DFT results

TlBi$_2$Cl$_7$ (space group P$\bar{1}$)
functional: r2SCAN+rVV10
average QTAIM atomic volume of Tl: 30.8 Å3
average QTAIM atomic volume of Bi: 20.5 Å3
average QTAIM atomic volume of Cl: 30.3 Å3

Tl2Rh2USe6 (space group C2/m)
functional: r2SCAN+rVV10
average QTAIM atomic volume of Tl: 30.8 Å3
average QTAIM atomic volume of Rh: 15.5 Å3
average QTAIM atomic volume of U: 20.0 Å3
average QTAIM atomic volume of Se: 27.2 Å3

Sr$_2$HfPt$_4$Ga$_3$ (space group P$\bar{4}$m2)
functional: DFT (r2SCAN)
average QTAIM atomic volume of Sr: 17.9 Å3
average QTAIM atomic volume of Hf: 15.5 Å3
average QTAIM atomic volume of Pt: 26.4 Å3
average QTAIM atomic volume of Ga: 15.6 Å3

CsK2LiBr4 (space group Cmcm)
functional: r2SCAN+rVV10
average QTAIM atomic volume of Cs: 41.1 Å3
average QTAIM atomic volume of K: 21.4 Å3
average QTAIM atomic volume of Li: 3.9 Å3
average QTAIM atomic volume of Br: 47.3 Å3